Computed values

Sr24Hf3GeO32 in Pm-3m, #221 | DFT-r2SCAN | energy of formation -3.06 eV per atom
AgAlTeSe in I212121, #24 | r²SCAN+rVV10 | energy of formation -0.54 eV per atom
Sr2MgPt7P3 in I-4m2, #119 | DFT-r2SCAN | energy of formation -0.98 eV per atom
CsLaCdTe3 in Cmcm, #63 | HSE06+D3 | energy of formation -1.32 eV per atom